First-principles data

Task: estimate the rev-vdW-DF2 result for Al4S4TeSe (Cm).
Answer: electron effective mass m* 0.60 m₀

Task: estimate the HSE result for NbRuCo (P63/mmc).
Answer: calculated energy gap 0.00 eV

Q: What does r²SCAN give for a neutral Cr-on-Sn antisite in CrPd6Sn intermetallic (P4/mmm) (32-atom supercell)?
A: The mean outward displacement of first-shell atoms from the defect site is -0.021 angstrom and the maximum change in position of a host atom is 0.022 angstrom.

Task: estimate the r2SCAN+SOC result for MgLaSi2 (I41/amd).
Answer: DOS near E_F (about ±0.4 eV) 0.245 states/eV per atom

Task: estimate the optB88-vdW result for HfZr2TiS8 (hafnium zirconium titanium sulfide) (P1).
Answer: calculated largest energy gap near the Fermi level 0.518 eV and calculated energy gap between occupied and unoccupied states 0.518 eV

Q: What does r²SCAN give for Cu replacing Zn in Ag2ZnSnTe4 (silver zinc tin telluride) (I-42m) (1-in-4 replacement)?
A: The cell parameter a is 6.236 angstrom, the cell length c is 13.09 angstrom, the average bond length at the dopant site (4 nearest neighbors) is 2.583 angstrom and the relative change in mean atomic volume is -1.110 %.

Q: What does HSE give for Pd2PtZn2O8 (palladium platinum zinc oxide) (C2/m)?
A: The calculated energy gap is 2.48 eV.

Task: estimate the GGA-PBEsol result for MgPdGa intermetallic (I4mm).
Answer: E_f -0.58 eV per atom

Task: estimate the GGA-PBEsol result for NbVAu10 (C2/m) (remark: not the ground state).
Answer: bulk modulus K 172 GPa

Q: What does GGA-PBEsol give for Se replacing Te (site 3 of 7) in Cd5Hg2Te7 (cadmium mercury telluride) (Cm) (1-in-21 replacement)?
A: The energy of substitution is -0.23 eV.

Task: estimate the HSE result for Pb replacing Sn in Cu2ZnSnSSe3 (P1) (1-in-4 replacement) (remark: doubtful: it includes the strain energy of another functional's geometry).
Answer: energy of substitution 0.92 eV

Task: estimate the r2SCAN+D3(BJ)-ATM result for Re replacing Ta in Ba2LaTaO6 (barium lanthanum tantalum oxide) (R-3) (1-in-4 replacement).
Answer: energy of substitution 5.65 eV

Task: estimate the HSE result for HfZr4Zn (P4/mmm).
Answer: calculated energy gap 0.00 eV

Task: estimate the GGA-PBEsol result for the (001) surface plane of AlP (aluminum phosphide) (P4_2/mnm) (11.7-Å-thick slab).
Answer: surface energy 0.92 J m⁻²

Q: What does HSE give for Ti5Pt5Ge2Si3 (Imm2)?
A: The cell parameter a is 4.157 angstrom, the unit-cell parameter b is 20.79 angstrom and the cell length c is 5.883 angstrom.

Task: estimate the r²SCAN result for Cr substituting for Ni (site 1 of 2) in La4Ni3O8 (I4/mmm) (1 in 6).
Answer: DOS near E_F (about ±0.4 eV) 0.107 states/eV per atom, spin polarization near the Fermi level 0.89 % and net spin magnetic moment per cell 8.014 μ_B

Q: What does HSE12s give for the (110) surface plane of ordered W0.625Mo0.375 (P4/mmm) (4.4-Å-thick slab) (remark: doubtful: it includes the strain energy of another functional's geometry)?
A: The surface energy is 3.46 J m⁻².

Task: estimate the vdW-DF3-opt2 result for the (110) surface plane of NaTl2AlF6 (sodium thallium aluminum fluoride) (Fm-3m) (8.8-Å-thick slab).
Answer: calculated minimum direct energy gap 4.024 eV

Task: estimate the r²SCAN result for Bi replacing Mn in G-phase MnAl12 (1-in-4 replacement).
Answer: DOS near E_F (about ±0.4 eV) 0.361 states/eV per atom

Q: What does r²SCAN give for the (100) surface plane of SrPd2Si2 (strontium palladium silicide) (I4/mmm) (6.4-Å-thick slab)?
A: The DOS near E_F (about ±0.2 eV) is 0.448 states/eV per atom.

Task: estimate the TM result for K2MnCl4Br2 (I4/mmm).
Answer: max. atomic spin moment m_s 2.888 μ_B

Q: What does HSE03 give for a neutral Au interstitial in Au2Ag intermetallic (I4_1/amd) (24-atom supercell)?
A: The DOS near E_F (about ±0.4 eV) is 0.241 states/eV per atom.

Task: estimate the r²SCAN result for Ca4LaY3Te8 (calcium lanthanum yttrium telluride) (R-3m).
Answer: DOS near E_F (about ±0.4 eV) 0.437 states/eV per atom

Task: estimate the PBEsol+U result for DyRh2Si2 (dysprosium rhodium silicide) (I4/mmm).
Answer: calculated energy gap 0.00 eV

Q: What does LAK give for SnGe2SiSeS7 (P1) (remark: doubtful)?
A: The hole eff. mass (directional harmonic avg.) is 1.434 m₀.

Q: What does HSE give for Sb substituting for S (site 1 of 2) in a sheet of Mo2S2SeTe (1 in 12)?
A: The calculated largest energy gap near the Fermi level is 1.472 eV and the calculated energy gap between occupied and unoccupied states is 0.000 eV.

Task: estimate the GGA-PBEsol result for the (001) surface plane of Ta4WC5 (tantalum tungsten carbide) (I4/mmm) (11.0-Å-thick slab).
Answer: surface energy 1.83 J m⁻²

Q: What does r²SCAN give for the (100) surface of BeAg2SnS4 (I-4) (5.6 Å film)?
A: The conduction band minimum below the vacuum level is 3.50 eV.

Task: estimate the r²SCAN result for TaW2MoSe8 (tantalum tungsten molybdenum selenide) (P-6m2).
Answer: DOS near E_F (about ±0.4 eV) 0.204 states/eV per atom

Task: estimate the TPSS result for YRu4As12 (yttrium ruthenium arsenide) (Im-3) (remark: doubtful: it includes the strain energy of another functional's geometry).
Answer: E_f -0.40 eV per atom

Task: estimate the HSE result for the (100) surface plane of CaMnOS (Cmc2_1) (3.7-Å-thick slab) (remark: not the ground state; doubtful: the cells may differ in a second way, such as a distortion that only some of them made, so their differences needn't come from the stated change).
Answer: calculated energy gap 2.64 eV

Q: What does GGA-PBEsol give for K4Si2As3P (Cm)?
A: The polycrystalline longitudinal sound velocity is 3.794 km s⁻¹, the speed of sound (shear waves, polycrystal) is 2.055 km s⁻¹ and the Debye temperature from elastic wave velocities is 224.0 K.